Calculated properties

Al/β-Mo2N(001) (single adatom, clean surface) by rev-vdW-DF2 → adatom–N bond length (shortest) at the lowest-barrier diffusion transition state 2.50 Å, adatom height at the transition state of the easiest hop, relative to the clean surface's outermost atom 1.76 Å, Bader charge at the saddle point of the lowest-barrier hop 0.54 e, magnitude of the adatom's Hirshfeld magnetic moment (spin only) at the easiest hop's transition state 0.00 μ_B
aluminium nitride (AlN) (space group #186), ordered alloy with Sn substituting for 1 of 8 Al atoms, B4 parent lattice, cell formula Al7SnN8, cell symmetry P3m1, total charge 0, shear plane (10-10), shear direction [-12-10], all other stresses zero by r²SCAN (remark: run without spin, though a magnetic state lies lower at the highest stress) → shear-induced dilatation at 17.5% shear strain -1.2 %, shear-induced dilatation at 21% shear strain -1.7 %, shear-induced dilatation at 24.5% shear strain -2.3 %, shear-induced dilatation at 26.2% shear strain -2.8 %, shear-induced dilatation at 28% shear strain -3.3 %
dissociation of an isolated NCl2Br molecule into NCl2 and Br⁻ upon capture of a free electron by ωB97M-V//ωB97X-D3(BJ) (remark: not checked against measurements) → minimum energy thermochemically required for the reaction at 0 K -2.27 eV
amorphous InGaZnO4, O atom (bonded to 2 In and 2 Zn; 3.19 Å from the defect) at an O vacancy (charge +2; the missing O was bonded to 1 In and 2 Ga; nearest metals Ga at 1.9 Å, Ga at 2.2 Å, In at 2.3 Å, Zn at 2.8 Å and Zn at 2.9 Å) by LAK on r²SCAN geometries (remark: such values missed their lab check; a learned potential made the glass) → ¹⁷O quadrupole coupling constant (C_Q) 2.23 MHz
the aqueous oxidation of the Ge-H bond of GeH(SiH3)2-H (a cluster model of SiGe) by HO2⁻, 3 further explicit waters, etchant at 1 mol/L by PBE0-D3(BJ)/SMD//B3LYP-D4 (remark: this method missed its lab check) → Gibbs free energy of association of the separated reactants into the reactant complex at 25 °C 19.5 kJ mol⁻¹, G(product complex) − G(separated reactants) at 25 °C -331.2 kJ mol⁻¹
hydroxylated α-cristobalite SiO2(101) (single silanols, 4.9 OH/nm²), reaction O-AlMe2* + NH2 → O-AlMe(CH2)* + NH3 (hydrogen abstraction by a radical; following O-H* + AlMe3 → O-AlMe2* + CH4; the grafted Al is bonded to one O and one OH of the surface), in-plane supercell area of 1.63 nm² by r²SCAN+rVV10 (remark: not checked against measurements; no other adsorption site was searched) → adsorption energy prior to reaction (negative values indicate binding) -0.38 eV
H_O (one H on an O site) in amorphous In-Ga-Zn oxide with In:Ga:Zn = 1:3:2 by DD-PBE0 (remark: a learned potential made the glass; not checked against measurements) → σ(E_m,min) over sites, metal-bound H → OH, q = +1 0.22 eV, standard deviation over sites of the lowest single-hop migration barrier for H moving between metal atoms, charge state +1 0.83 eV
Y-substituted polar orthorhombic ZrO2 with Y on 6.25% of cation sites and 1.56% of the O sites vacant to compensate it, 0% biaxial strain relative to the polar phase's (111) plane, lowest-energy orientation for this phase, one Zr30Y2O63 SQS cell by r²SCAN+rVV10 (remark: not checked against measurements) → smallest pseudocubic lattice constant 5.078 Å, pseudocubic lattice parameter b_pc, with a_pc ≤ b_pc ≤ c_pc 5.117 Å, longest pseudocubic lattice constant 5.276 Å
Au(111) with 0.9 F/nm² on the terrace, etch step *Au + *F → AuF(g) (the Au is an adatom, and takes F from the terrace), surface area of 1.16 nm² per cell by r²SCAN+rVV10 → Bader charge of the reacting F atom at the transition state -0.67 e
β-trisilicon tetranitride, point defect Tc_Si, most stable geometry for each charge state by HSE (remark: not checked against measurements) → lowest eigenvalue of the elastic dipole tensor in charge state -1, with the Fermi level at the VBM (positive for lattice expansion) 5.6 eV, intermediate principal value of the elastic dipole tensor (positive = expansive) for charge state -1, Fermi level at the VBM 16.5 eV, maximum principal elastic dipole, charge -1, E_F − E_VBM = 0 (positive for expansion) 18.3 eV
clean NiAl(110) slab, C atom (bonded to 3 H and N; C-N 1.44 Å) of intact adsorbed Al(NMe2)3, coverage 1.08 × 10¹⁴ cm⁻² by RPBE ΔSCF on r²SCAN+rVV10 geometries (remark: not checked against measurements; the hole is probably overscreened in this small cell) → core-level C 1s binding-energy shift (relative to C bonded to 3 H and N in gaseous Al(NMe2)3, after adding the adsorbate-free surface's work function) -1.30 eV
the reaction WO2Cl2* → WO2Cl* + Cl* on Si-terminated tetragonal WSi2(112) by r²SCAN+rVV10//rev-vdW-DF2 (remark: this method puts whole depositions too far uphill) → ΔE of reaction with adsorbates at infinite separation -1.03 eV